Compound & Symmetry & Case & Method & Remark & Surface energy [J/m²] \\
\hline
V2W & P-3m1 & (10-10) surface, 3.7 Å film & r2SCAN meta-GGA & - & 2.98 \\
FeCo$_4$Ni$_7$(001) surface & #2 & 18.0 Å film & HSE06 hybrid DFT & doubtful: it includes the strain energy of another functional's geometry & 1.60 \\